Co1 F5 Y1 [#15], neutral Co_Y, 28-atom supercell
functional: r2SCAN+rVV10
net spin magnetisation per cell: 16 Bohr magnetons
largest local spin magnetic moment μ_spin: 2.885 Bohr magnetons

Be2 F8 Na1 Rb3 [#164], Li_Be, dopant: Li, 25%
functional: r2SCAN+rVV10
net spin magnetisation per cell: 1 Bohr magnetons
largest local spin magnetic moment μ_spin: 0.244 Bohr magnetons

Ge1 S3 Se5 Sn3 [#156], Cr_Sn (site 2 of 3), 1/12 substitution
functional: r2SCAN+rVV10
net spin magnetisation per cell: 2.043 Bohr magnetons
largest local spin magnetic moment μ_spin: 2.891 Bohr magnetons

AgCdAlTe3 [Cm], Co substituting for Al, 1 in 6
functional: r²SCAN
remark: doubtful: the moment doesn't fit the electron count, so bands are partly filled on this k-mesh
net spin magnetisation per cell: 3.08 Bohr magnetons
largest local spin magnetic moment μ_spin: 2.354 Bohr magnetons